At the ωB97M(2)//PBE0-D3(BJ) level, the gas-phase reaction BCl2(NiPr2) → BHCl2 + iPrN=CMe2 (remark: not checked against measurements) shows a reaction enthalpy at 298 K of 195.1 kJ/mol.
At the r2SCAN meta-GGA level, interstitial Si in IrSi (Pnma) (remark: not checked against measurements; the perfect crystal would probably distort at 0 K; a lower path may exist; the crystal distorts easily, so it may depend on the cell) shows a migration volume (along a) of 6.6 Å³, a Vineyard attempt frequency (along a) of 21 THz and a magnitude of the saddle's imaginary frequency (along a) of 3.1 THz.
At the r2SCAN ΔSCF on r2SCAN+rVV10 geometries level, a Cl atom (in C2H6ClSi; bonded to Si, and to Ni of the surface) of reacted SiMe2Cl2 (split into C2H6ClSi (on Ni and Si) and Cl (on Si)) on clean NiSi(010) slab (Miller indices referred to the Pnma cell with b shortest) (surface coverage 0.89 nm⁻²) (remark: not checked against measurements; the thin slab distorts; the surface is metastable, as it has a lower form; other products may be lower) shows a core-level Cl 2p3/2 binding-energy shift (relative to Cl bonded to Si in gaseous SiMe2Cl2, after adding the adsorbate-free surface's work function) of -1.71 eV, an initial-state part of the Cl 2p3/2 shift (relative to Cl bonded to Si in gaseous SiMe2Cl2, after adding the adsorbate-free surface's work function) of 0.76 eV and a final-state (screening) part of the Cl 2p3/2 shift (relative to Cl bonded to Si in gaseous SiMe2Cl2, after adding the adsorbate-free surface's work function) of -2.47 eV.
According to r2SCAN+rVV10, PCl₃(ads) on clean Cu(111) (adsorbed without dissociation, 1.14/nm²) (remark: at best metastable, as a reacted form is lower in r2SCAN+rVV10) has a shortest bond from adsorbate P to surface Cu of 2.18 Å and a largest change in P-Cl bond length on adsorption of 0.008 Å.
At the transition-state theory on rev-vdW-DF2//r2SCAN+rVV10 level, the etch step (*O)2Si(OH)2 + HCl(g) → (*O)2SiCl(OH) + H2O(g) (HCl replacing OH) on amorphous SiO₂ surface bearing 4.1 OH per square nanometre (Si site with initial Si–O bond lengths of 1.60, 1.63, 1.64 and 1.64 Å, cell area 1.45 nm²) (remark: r2SCAN+rVV10 missed its lab check on barriers; one patch of a glass that a learned potential made; one site of one small amorphous model; the surface is metastable, as it has a lower form) shows a log10 of the rate of crossing the barrier in s⁻¹ (from the gas at 1 Torr, per free site, 25 °C) of -10.1, a log10 of the rate of crossing the barrier in s⁻¹ (from the gas at 1 Torr, per free site, 250 °C) of -4.7, a log10 of the rate of crossing the barrier in s⁻¹ (from the gas at 1 Torr, per free site, 600 °C) of -1.8, a log10 of the rate constant of crossing the barrier in s⁻¹ (from the adsorbed state, 25 °C) of -4.9, a log10 of the rate constant of crossing the barrier in s⁻¹ (from the adsorbed state, 250 °C) of 2.4 and a log10 of the rate constant of crossing the barrier in s⁻¹ (from the adsorbed state, 600 °C) of 6.2.
According to PBEsol on r2SCAN+rVV10 geometries, an isolated MgO(210) slab of 26 cation planes built from the B1 (Fm-3m) phase (clean surface) (remark: not checked against measurements) has a surface energy (mean of both faces) of 1.75 J/m², an energy relative to the bulk rock salt (Fm-3m) phase of 164.3 meV per cation and a magnitude of the difference between its faces' vacuum levels of 0.00 eV.
At the RPBE//r2SCAN+rVV10 level, the reaction Si-H* + Si2Cl6 → Si-Si(SiCl3)Cl2* + HCl (ligand exchange on a hydrogen-ended surface; SiCl3 = trichlorosilyl) on Si(100)-(2×1), with one H on each dimer atom (1.18 nm² cell) (remark: not checked against measurements) shows an activation barrier (from the adsorbed state) of 2.15 eV, a transition-state energy (relative to the separated reactants) of 2.71 eV, a reverse barrier (from the adsorbed products) of 1.02 eV and an overall barrier (largest rise from any state to a later one, desorption included) of 2.71 eV.
At the HSE06 hybrid DFT level, Ni_Al in wurtzite AlN (most favourable atomic arrangement for each defect charge) (remark: not checked against measurements) shows a transition level above valence band (-1/-2) of 4.77 eV, a pressure coefficient of the transition level's height above the valence band (-1/-2) of 13 meV/GPa and a pressure coefficient of the transition level's depth below the conduction band (-1/-2) of 31 meV/GPa.
According to optB88-vdW//rev-vdW-DF2, OH on Mo(110) with 2.7 preadsorbed CH₂CHCH₂ per nm² (surface cell area 1.12 nm²) (remark: the same calculation in rev-vdW-DF2 missed its lab check on clean surfaces) has a formation energy (against H2O(g) and H2(g)) of -1.29 eV and a change in adsorption energy from the clean surface (positive if weaker) of 0.17 eV.
At the HSE06 hybrid DFT level, the C_O-C_O associate in monoclinic HfO₂ (P2₁/c) (charge -1, spin 1/2, on the O site with 4 Hf at a mean 2.20 Å and the O site with 3 Hf at a mean 2.08 Å, about C1 symmetry, nucleus: Hf with 6 O at 2.10 to 2.20 Å and 1 C at 2.35 Å, 2.93 Å from the atom with the most spin) (remark: hardly checked against measurements for such a metal; the orbital term is left out, and may be large; the isotropic part lacks core polarization) shows an isotropic ¹⁷⁷Hf hyperfine coupling a of 76.2 MHz and an axial ¹⁷⁷Hf hyperfine coupling b (A∥ = a + 2b) of 6.05 MHz.
According to r2SCAN+rVV10, the reaction [C11H19O2]* + Ru(tmm)(CO)3 → [C11H19O2]Ru(tmm)(CO)2* + CO (Ru(tmm)(CO)3 = tricarbonyl(trimethylenemethane)ruthenium) at a full inhibitor layer of 2,2,6,6-tetramethyl-3,5-heptanedione (enol) (bound by Hthd + NH2* → C11H19O2* + NH3; 1.7 per nm²) on a-Si₃N₄ surface bearing 4.3 NH₂ groups and 4.3 NH groups per nm² (1.16 nm² supercell) (remark: not checked against measurements; its edge-sharing tetrahedra may be unusually reactive; one patch of a glass that a learned potential made; the slab has a lower form) has a reaction energy (from the separated reactants to the adsorbed products) of 1.60 eV and a reaction energy (from the separated reactants to the separated products) of 1.62 eV.
At the transition-state theory on r2SCAN+rVV10 with PBEsol's prefactor level, a single Rh adatom at a B-type step on Rh(111) with Ni in every other edge site (remark: this method missed its lab check on barriers; functionals disagree on its spin; the slab's magnetism may be an artefact; the added element's arrangement is assumed) shows a rate per path of descending the step by a hop (25 °C) of 2.0 s⁻¹, a rate per path of descending the step by a hop (100 °C) of 500 s⁻¹, a rate per path of descending the step by a hop (250 °C) of 280000 s⁻¹ and a rate per path of descending the step by a hop (400 °C) of 9.2e+06 s⁻¹.
According to r2SCAN+rVV10, an isolated slab of 6 cation layers cut parallel to the (100) plane of β-Ga₂O₃ (space group C2/m) (indexing cell 12.2 × 3.0 × 5.8 Å, biaxial strain: +2%, adsorbates: none) (remark: not checked against measurements; the k-mesh can miss a band edge) has an ionisation energy (mean of both faces) of 7.29 eV, an electron affinity (mean of both faces) of 4.54 eV and a calculated band gap (counting any surface states) of 2.75 eV.
According to HSE06 hybrid DFT, Ag_Ge in diamond-cubic Ge (Fd-3m) has a distance from the Ag atom to its nearest neighbour, Ge (charge +1) of 2.47 Å, a displacement of the Ag atom from the lattice site (charge +1) of 0.07 Å, a distance from the Ag atom to its nearest neighbour, Ge (charge 0) of 2.45 Å, a displacement of the Ag atom from the lattice site (charge 0) of 0.02 Å, a distance from the Ag atom to its nearest neighbour, Ge (charge -1) of 2.42 Å and a displacement of the Ag atom from the lattice site (charge -1) of 0.04 Å.
At the r2SCAN meta-GGA level, yttrium-doped wurtzite Al₀.₆₇Sc₀.₃₃N (16.7% of cation sites) (relaxed lattice parameters and positions (zero stress), one Al₂₄Sc₁₆Y₈N₄₈ SQS, no configurational averaging) shows a longitudinal sound speed along c at open circuit of 7.77 km/s.
According to HSE06 on r2SCAN geometries, an O atom (bonded to 2 In, 1 Ga and 1 Zn; to 1 In, 1 Ga and 1 Zn without the defect; 2.95 Å from the defect) at an O vacancy holding one H (charge +1; as H on metal; the missing O was bonded to 1 In and 2 Ga; nearest metals Ga at 1.8 Å, Ga at 2.0 Å, In at 2.5 Å, In at 3.2 Å and Zn at 3.2 Å) in amorphous InGaZnO4 (cooled at 270 K/ps) (remark: such values missed their lab check; a learned potential made the glass; includes a lasting rearrangement of the glass) has a quadrupole coupling C_Q of ¹⁷O of 3.78 MHz.
At the LAK on r2SCAN geometries level, an O atom (neighbours Zn at 1.96 Å (which has 4 O), In at 2.14 Å (5 O), In at 2.20 Å (5 O), In at 2.30 Å (4 O); 4.06 Å from the defect) at an O vacancy (charge +1; the missing O was bonded to 3 In; nearest metals In at 2.3 Å, In at 2.4 Å, In at 2.8 Å, In at 3.0 Å and In at 3.2 Å) in amorphous In-Zn-O with In:Zn = 5:1 (remark: not checked against measurements; a learned potential made the glass; it may ionize in a larger cell; this form is never the stable one in HSE06) shows an isotropic ¹⁷O hyperfine coupling of -62.4 MHz, a principal ¹⁷O hyperfine value (smallest in size) of -55.0 MHz, a principal ¹⁷O hyperfine value (middle in size) of -55.1 MHz and a principal ¹⁷O hyperfine value (largest in size) of -77.1 MHz.
According to r2SCAN+rVV10, the short-circuited Pd/KNbO₃/Pd heterostructure (tetragonal P4mm film, all layers (001)-oriented) (17 cation planes thick, ending in NbO2, fcc Pd strained to fit the film, abrupt single-domain model) (remark: not checked against measurements; carriers spilled into the film in r2SCAN+rVV10, so barriers and fields reflect a pinned band edge, not the interface) has an out-of-plane polarization in the film's middle as a share of the bulk's of 81 %.
According to RPBE//rev-vdW-DF2, *CH₃CC → *CH₂CC + *H on the Co/Si-terminated CoSi(100) facet has an activation barrier from the adsorbed reactant of 1.29 eV.
According to PBEsol (partly with r2SCAN force constants) + T-matrix and Boltzmann transport, Sn_As in zinc-blende AlAs (F-43m) (q = -1, defect density 1×10²⁰ cm⁻³, without phonon-carrier scattering) (remark: the same calculation in r2SCAN missed its lab check on dopants that give free carriers) has a mean phonon-defect scattering rate from the mass change alone (0.5 THz) of 0.0070 ns⁻¹, a mean phonon-defect scattering rate from the mass change alone (1 THz) of 0.14 ns⁻¹, a mean phonon-defect scattering rate from the mass change alone (1.5 THz) of 1.2 ns⁻¹, a mean phonon-defect scattering rate from the mass change alone (2 THz) of 11 ns⁻¹, a mean phonon-defect scattering rate from the mass change alone (3 THz) of 15 ns⁻¹ and a mean phonon-defect scattering rate from the mass change alone (4 THz) of 13 ns⁻¹.
According to DFT-LDA, a parallel bilayer of WS2 in AbA BcB stacking (at -1% biaxial strain, sites lettered from the bottom, anions in capitals) (remark: not checked against measurements) has a valence band maximum relative to the vacuum above of -5.619 eV and a conduction band minimum relative to the vacuum above of -4.219 eV.
According to HSE06 (partly with r2SCAN force constants) + T-matrix and Boltzmann transport, interstitial Si in zinc-blende AlP (F-43m) (charge +2, no free-carrier scattering) (remark: the same calculation in r2SCAN missed its lab check on dopants that give free carriers; the defect's scattering is probably a little low; rough, as an atom is too loosely held to be harmonic) has a lattice thermal conductivity at 300 K (1e17 defects/cm³) of 104 W/(m K), a lattice thermal conductivity at 300 K (1e18 defects/cm³) of 101 W/(m K), a lattice thermal conductivity at 300 K (1e19 defects/cm³) of 83.1 W/(m K), a lattice thermal conductivity at 300 K (1e20 defects/cm³) of 38.8 W/(m K) and a lattice thermal conductivity at 300 K (1e21 defects/cm³) of 11.0 W/(m K).
At the ωB97M-V//ωB97X-D3(BJ) level, gaseous NiCl2(OMe2) (name: dichloro(dimethyl ether)nickel) (remark: a ground state's spin is unsure; spin-contaminated) shows a change in the cation's energy on relaxing from the neutral's geometry of -0.50 eV.
According to CCSD(T)//PBE0-D3(BJ), the gas-phase reaction SeMeEt → SeMe + Et has a bond dissociation enthalpy at 298 K of 257.8 kJ/mol.